{"formula": "Ni2Co2GeSi3", "sg": "No. 6", "case": "biaxially strained by -1.5% in the (001) plane, cell otherwise fixed", "xc": "optB86b-vdW", "N(E) within ~0.2 eV of EF [states/eV per atom]": 0.355, "strain energy [meV atom⁻¹]": 7.520, "average in-plane stress (σxx + σyy)/2 (tensile > 0) [GPa]": -6.744}
{"formula": "CuSnO2", "case": "sheet", "xc": "DFT (PBEsol)", "N(E) within ~0.2 eV of EF [states/eV per atom]": 0.219}
{"formula": "HfSnWSe6", "sg": "No. 156", "case": "in the unit cell of VSnHfSe6", "xc": "rev-vdW-DF2", "N(E) within ~0.2 eV of EF [states/eV per atom]": 0.229}
{"formula": "Cr", "sg": "Im-3m", "xc": "DFT (PBE)", "N(E) within ~0.2 eV of EF [states/eV per atom]": 0.686, "average Fermi velocity [10⁵ m/s]": 5.231, "free-carrier plasma energy averaged over all directions [eV]": 6.973, "direction-averaged resistivity scaling figure of merit (ρ0λ) [10⁻¹⁶ Ω m²]": 6.111}
{"formula": "sudburyite (PdSb)", "xc": "vdW-DF-cx", "N(E) within ~0.2 eV of EF [states/eV per atom]": 0.461, "average Fermi velocity [10⁵ m/s]": 7.667}
{"formula": "MnGeN2", "sg": "P3m1", "case": "-1% biaxial strain in the (0001) plane", "xc": "DFT (PBE)", "remark": "not the ground state", "N(E) within ~0.2 eV of EF [states/eV per atom]": 0.497, "average Fermi velocity [10⁵ m/s]": 2.615, "average in-plane stress (σxx + σyy)/2 (tensile > 0) [GPa]": -2.403}
{"formula": "LaZrCoAu", "sg": "Amm2", "xc": "AM05", "N(E) within ~0.2 eV of EF [states/eV per atom]": 0.877, "average Fermi velocity [10⁵ m/s]": 3.254}
{"formula": "ZnCd2Ag4Pd", "sg": "No. 166", "xc": "BLYP", "N(E) within ~0.2 eV of EF [states/eV per atom]": 0.298}
{"formula": "MoHf2Si6", "sg": "No. 139", "xc": "r2SCAN meta-GGA", "N(E) within ~0.2 eV of EF [states/eV per atom]": 0.310}
{"formula": "Sn3Si2C3", "sg": "Pm", "case": "on the lattice of Ge3Si2C3", "xc": "PBE+SOC", "N(E) within ~0.2 eV of EF [states/eV per atom]": 0.073}
{"formula": "NiPtSi2", "sg": "No. 31", "xc": "DFT (PBEsol)", "N(E) within ~0.2 eV of EF [states/eV per atom]": 0.267}
{"formula": "MoSi2-type Pd2Hf", "case": "biaxial ε∥ = +1.6%, (001) plane", "xc": "DFT (PBE)", "N(E) within ~0.2 eV of EF [states/eV per atom]": 0.602, "average Fermi velocity [10⁵ m/s]": 4.215, "strain energy [meV atom⁻¹]": 6.023, "average in-plane stress (σxx + σyy)/2 (tensile > 0) [GPa]": 3.800}